Computed values

With MACE-MPA-0 (machine-learned potential), we obtain for Al3B2P4Sb [R3m] a lowest zone-center optical phonon frequency (negative if imaginary) of 43.24 cm^-1.

With DFT-PBEsol, we obtain for Ca2Cu3Sb [R-3m] (with the lattice vectors of Ca2Pd3Sb) a resistivity ρ at 300 K of 39.8 μΩ cm.

Calculations on epsilon-nickel nitride (biaxial ε_∥ = -1.2%, (10-10) plane) with PET-OMAD-S (machine-learned potential) yield an atomic volume of 9.4 Å³ per atom.

Calculations on Cu2Hg2MgSr [P-3m1] with DFT (LDA) (remark: without LO-TO splitting) yield a highest Γ-point phonon frequency of 240 cm^-1.